Computed values

- ScIn2(BO3)3 [C2/c], neutral O vacancy: r2SCAN net moment change per monovacancy (ΔM_vac) 0.00 μ_B
- LiRh8CuIn10(1 2 2) [P4/m]: r2SCAN+rVV10 WF 4.59 eV
- Al2Te2Se [Cmc2_1]: r2SCAN+rVV10 ΔHf -0.64 eV/atom
- NaLiGa2Te4 [I-4]: HSE06 calculated band gap Eg 2.46 eV
- TlIn3Ge4O14 [R-3m]: r2SCAN net magnetic moment μ 0.00 Bohr magnetons per atom
- GeSbTe3 [R-3], neutral antimony monovacancy (V(Sb)), Sb-rich: r2SCAN+rVV10 defect formation enthalpy ΔHf 0.98 eV
- Na4Ge2Se [Imma], nonmagnetic calculation: r2SCAN calculated minimum direct band gap 1.94 eV
- Li2CaZrF8 [P-1]: HSE06 average volume per atom 13.2 Å^3/atom
- TiTc2 [Cmmm]: r2SCAN density 9.24 g/cc, cohesive energy 6.15 eV/atom, electronic density of states at the Fermi level N(EF) 0.461 per eV per atom
- CsCl-type cobalt aluminide: r2SCAN RMS Fermi velocity vF,rms 6.69 10⁵ m/s, a-axis plasma frequency 4.24 eV, Drude plasma frequency for E ∥ b 4.24 eV, plasma frequency along the c axis 4.24 eV
- Cu3PSe4 (copper selenophosphate) [I-42m]: r2SCAN shear modulus G 30 GPa, modulus of elasticity in tension 80 GPa
- Mo9O23F8 [Pc]: r2SCAN+U+rVV10 ΔHf -2.07 eV/atom
- MnZrO4 [P2/c]: r2SCAN shear modulus G 101 GPa, modulus of elasticity in tension 261 GPa
- MnAuTe4 [P2/m]: PBEsol density 8.28 g/cc, energy above the lowest-energy combination of other phases 31 meV atom⁻¹, electronic density of states at the Fermi level N(EF) 0.56 per eV per atom
- NbCoSi(1 1 0) [F-43m], nonmagnetic calculation: r2SCAN IP 4.27 eV
- V2WRe4Al(1 0 1) [I4/mmm]: r2SCAN E_surf 3.52 J m⁻²